Simulation summary

Calculations on Tl3La2NpTe6 in C2/m with r²SCAN+rVV10 yield a magnetic moment of 0.00 μB per atom.